We ran DFT-HSE06 on interstitial-type O defect near the boundary of non-crystalline HfO2 on non-crystalline In3GaZn2O8 (1.8 Å into the amorphous In3GaZn2O8 from interface 1, bonded to 1 Hf + 1 O at charge +2, bonded to 1 Hf + 2 Zn at charge -2, Fermi level at the VBM of amorphous In3GaZn2O8, against O2 molecules) (remark: one site in one model; its depth differs with its charge; not checked against measurements) and found that its formation energy (charge +2) is -0.28 eV, its formation energy (charge +1) is 0.27 eV, its formation energy (charge -1) is 2.78 eV and its formation energy (charge -2) is 4.02 eV.

We ran rev-vdW-DF2 on SiH3SiHSiH3 adsorbed on Si-terminated CoSi2(111) (remark: this method missed its lab check; a bond is so stretched that an adsorbate may be little more than its pieces; some starts fell apart, so it may be short-lived) and found that its formation energy (against SiH4(g) and H2(g)) is -1.52 eV.

We ran HSE06 (relaxed in HSE06) on the F-for-O substitution in amorphous In-Zn oxide with 2 In to every 1 Zn (O site, host d(O–In) = 2.13, 2.17, 2.18, 2.24 Å, EF = E_CBM, μ = ½E(F2) and ½E(O2)) (remark: a learned potential made the glass; not checked against measurements; one site in one model; the glass itself moved as HSE06 relaxed it) and found that its formation energy (charge +1) is -1.49 eV.

We ran r²SCAN+rVV10//rev-vdW-DF2 on CHC(O)CHCO adsorbed on Ru(10-11) (remark: the same calculation in rev-vdW-DF2 missed its lab check) and found that its formation energy (against CH4(g), H2O(g) and H2(g)) is 4.09 eV.

We ran optB88-vdW//rev-vdW-DF2 on SiHOH adsorbed on Si-terminated Mo5Si3(110) (remark: the same calculation in rev-vdW-DF2 missed its lab check) and found that its formation energy (against H2O(g), SiH4(g) and H2(g)) is -1.62 eV.

We ran RPBE//rev-vdW-DF2 on cyclo[CH(O)CHCHCHCHCH]* on Ir(111) (remark: the same calculation in rev-vdW-DF2 missed its lab check) and found that its formation energy (against H2O(g), CH4(g) and H2(g)) is 7.78 eV.

We ran HSE06 (relaxed in HSE06) on a substitutional fluorine impurity (F_O) in amorphous In-Ga-Zn-O of composition In:Ga:Zn = 2:3:1 (O site, d(O–Ga) = 1.84, 1.87 Å and d(O–In) = 2.07 Å in the pristine structure, EF = E_CBM, chemical potentials from ½F2 and ½O2) (remark: a learned potential made the glass; not checked against measurements; one site in one model; includes a lasting rearrangement of the glass; the glass itself moved as HSE06 relaxed it) and found that its formation energy (charge -1) is 0.83 eV.

We ran optB88-vdW//rev-vdW-DF2 on CCHCHCCHCHCHCO_ads on rhodium (211) (remark: the same calculation in rev-vdW-DF2 missed its lab check) and found that its formation energy (against CH4(g), H2O(g) and H2(g)) is 7.75 eV.